Computed values

In₂Al₄As₃P₃ (P3m1, trigonal), (0001) in-plane biaxial strain of +1.5% / DFT (LDA) (remark: doubtful: the result may owe much to the strain of another method's geometry) / electron effective mass: 0.09 mₑ
Mg₂ZrRu₄Ge (P4/mmm, tetragonal) / DFT-PBEsol / elastic stiffness constant C33: 264.2 GPa / elastic stiffness constant C44: 92.17 GPa / Voigt-Reuss-Hill Poisson ratio ν_VRH: 0.311 / polycrystalline P-wave velocity: 5.717 km/s / polycrystalline transverse sound velocity: 2.995 km/s / θD from elastic constants: 406.5 K